Calculations on Pb3TiO6 in Cmc21, #36 with HSE yield a computed lowest direct bandgap of 2.14 eV and a computed electronic band gap Eg with SOC included of 1.92 eV.
Calculations on the Co4SiSb2(10-10) surface in P63/mmc, #194 with r²SCAN yield a surface energy γ of 1.39 J m-2.
With r²SCAN, we obtain for Sc6Hf2N7 in P3m1 a bulk modulus B of 196 GPa.
Calculations on ZnTa3S6 in P63/mcm with GGA-PBEsol yield a bulk modulus B of 75 GPa.
Calculations on EuGe39Se32S8 in P1, #1 with r²SCAN yield a density ρ of 4.77 g cm⁻³, a decomposition energy (negative if stable) of 83 meV atom⁻¹ and a cohesive energy (E_coh) of 3.45 eV per atom.
Calculations on Mg15RuS16 in Im-3m with r2SCAN+rVV10 yield a bulk modulus B of 85 GPa.
With HSE06 with spin-orbit coupling, we obtain for Pb3O4 in P42/mbc, #135 a computed band-gap energy of 2.03 eV. As measured, it has a band gap of 2.25 eV (red lead).
Calculations on InGa2S3 in C2/c with the study of doping limits (r2SCAN+rVV10, against HSE06's band edges) yield a p-type pinning level E_pin − E_VBM of -0.11 eV.
Calculations on the point defect Mg_i in scheelite HfGeO4 with r2SCAN, against HSE06's band edges yield a donor depth below Ec of 1.55 eV and a deepest defect level measured from the nearest band edge of 1.55 eV.
Calculations on the Li2Mo2O7(13-5) surface in C2/c, #15 with r2SCAN+U+rVV10 yield a surface energy γ of 0.46 J m-2.
With RPBE, we obtain for the TcCu48Ge7(001) surface in Pmm2, #25 an Ead of H using RPBE of -0.18 eV, a ΔE_OH* (RPBE) of 0.00 eV and a ΔE(*H) − ΔE(*OH) (GGA-RPBE) of -0.18 eV.
With r²SCAN, we obtain for Bi2CdO4 in I4/mmm a density ρ of 8.25 g cm⁻³, a decomposition energy (negative if stable) of 101 meV atom⁻¹ and a cohesive energy (E_coh) of 3.58 eV per atom.
With r²SCAN, we obtain for HfWN2 in P63/mmc a ΔHf of -0.83 eV per atom.
Calculations on the (0001) surface of Ba5LaZn2Ta4O18 in P3 with r²SCAN yield a surface energy γ of 0.55 J m-2.
With r²SCAN, we obtain for NaRhRuO4 in Pnma, #62 a shear modulus of 74 GPa and an elastic modulus (E) of 195 GPa.
Calculations on Ba4GeSe2 in I-42d, #122 with r²SCAN yield a ΔHf of -1.59 eV per atom.